Computed values

With LAK, we obtain for Pt a near-Fermi-level density of states (DOS, window half-width ≈ 0.4 eV) of 1.561 states/eV per atom.

Calculations on Ag2B [Immm] with r²SCAN+SOC yield a near-Fermi-level density of states (DOS, window half-width ≈ 0.4 eV) of 0.405 states/eV per atom.